{"formula": "Na3GaCr3O8", "sg": "#166", "xc": "r2SCAN+U", "μ0M [T]": 0.58, "electron spin polarisation at εF [%]": 100}
{"formula": "MgRhGa2", "sg": "P21/c", "xc": "r²SCAN", "ratio of absorption cross-section to particle volume for a small sphere suspended in water at wavelengths of 400 to 700 nm [μm²/μm³]": 13, "ratio of absorption cross-section to particle volume for a small sphere suspended in water at wavelengths of 700 to 1350 nm [μm²/μm³]": 5.2}
{"formula": "BaSrOTe", "sg": "Cmcm", "xc": "HSE", "calculated direct gap Eg^dir [eV]": 2.95, "calculated band-gap energy (incl. SOC) [eV]": 2.84, "calculated minimum direct band gap with spin-orbit coupling [eV]": 2.84}
{"formula": "IrNb4Se10", "sg": "P-1", "xc": "r2SCAN+rVV10", "resistivity–mean free path product along the worst axis [×10⁻¹⁶ Ω m²]": 445}